MACE-MPA-0 (machine-learned potential) gives ordered MoGe₀.₅Si₁.₅ (space group C2, No. 5) a heat of formation of -0.3 eV atom⁻¹. BEEF-vdW gives BiAsSe (space group C2/m, No. 12) (under 1 GPa pressure) a calculated E_gap of 0.0 eV. GGA-PBEsol predicts that Ag2ZnIn (space group R3m) (remark: without LO-TO splitting) has an ω_max(Γ) of 183 cm^-1. GGA-PBEsol predicts that ordered Mg₀.₇₅Zn₀.₂₅O (space group R3̄m, No. 166) (ε = +1.6% along [11̄00], all other strain components zero) has an E(ε) − E(0) of 2.179 meV atom⁻¹ and a uniaxial stress (tension positive) of 4.976 GPa. r²SCAN predicts that MgMn2O3 (space group Immm) (remark: not the ground state) has a heat of formation of -2.2 eV atom⁻¹. r²SCAN predicts that BaCaH2O2At2 (space group Cm) has an electron band mass of 0.28 m0. HSE gives Sc₄CS₂ (space group Cmmm, No. 65) a heat of formation of -1.5 eV atom⁻¹. HSE gives ScAu4Zn3 (space group P4/mmm) a D(E) averaged from about 0.2 eV below to about 0.2 eV above EF of 0.288 states/eV per atom. TASK gives BaSrSn (space group F-43m) an orientationally averaged effective hole mass (harmonic average) of 0.762 m0. HSE gives HgMg3Se4 (space group Amm2) a calculated E_gap of 2.0 eV. MACE-MPA-0 (machine-learned potential) predicts that FeCuB₂ (space group Imm2, No. 44) (remark: without LO-TO splitting) has an ω_max(Γ) of 802 cm^-1. LDA gives MgZrIrGa (space group F4̄3m, No. 216) (remark: without LO-TO splitting) an ω_max(Γ) of 316 cm^-1. r2SCAN+rVV10+SOC predicts that ordered Sn₀.₅Si₀.₁₂₅Ge₀.₃₇₅ (space group R3m, No. 160) has a D(E) averaged from about 0.2 eV below to about 0.2 eV above EF of 0.093 states/eV per atom. r2SCAN+SOC gives RbTlI2 (space group R3m) an orientationally averaged effective hole mass (harmonic average) of 1.859 m0. GGA-PBEsol predicts that NaSr₂LaTe₄ (space group P2/m, No. 10) (remark: without LO-TO splitting) has an ω_max(Γ) of 157 cm^-1. HSE gives ScAgCuIn (space group F4̄3m, No. 216) ((001) biaxial strain, ε∥ = +2%, ε⊥ = 0) (remark: without LO-TO splitting) an ω_max(Γ) of 200 cm^-1. r²SCAN gives CaLa₂O₄ (space group Fd3̄m, No. 227) a heat of formation of -3.4 eV atom⁻¹. GGA-PBEsol gives Sc₂InAl₃N₆ (space group P3m1, No. 156) a frequency of the lowest Γ-point optical mode (negative values denote imaginary frequencies) of 93.60 cm^-1, an average electronic part of the relative permittivity of 7.685, a direction-averaged lattice contribution to the thermal conductivity at room temperature of 10.58 W/m·K, a κL (⊥ c, 300 K) of 11.85 W/m·K, a direction-averaged lattice contribution to the thermal conductivity at room temperature with every element isotopically pure of 10.59 W/m·K and a n_avg (long-wavelength limit, mean over directions) of 2.772. MS-B86bl gives Ba2Cu (space group Amm2) a V/N of 45 Å3/atom. PET-MAD-S 1.6+D3(BJ) (machine-learned potential) predicts that MgCd₂S₂Se (space group Imm2, No. 44) (under 2 GPa pressure) has a frequency of the lowest Γ-point optical mode (negative values denote imaginary frequencies) of 43.74 cm^-1. rVV10 gives ordered Al₂Hf₀.₅Zr₀.₅N₂ (space group P2/m, No. 10) a bulk modulus B0 of 162 GPa. MACE-MPA-0 (machine-learned potential) predicts that Ba₂MgAu (space group P3m1, No. 156) (remark: without LO-TO splitting) has an ω_max(Γ) of 190 cm^-1. r2SCAN+rVV10 gives MgHg₂S₃ (space group Cc, No. 9) (uniaxially strained by +3.6% along [010]) an E(ε) − E(0) of 4.267 meV atom⁻¹ and a uniaxial stress (tension positive) of 1.567 GPa. GGA-PBEsol predicts that KIrSe₂ (space group R3̄m, No. 166) has an orientationally averaged effective hole mass (harmonic average) of 0.798 m0, a Voigt–Reuss–Hill shear modulus of 34.34 GPa, a VRH Young's modulus of 86.93 GPa, an elastic stiffness coefficient c11 of 151.3 GPa and an elastic stiffness coefficient c12 of 45.25 GPa.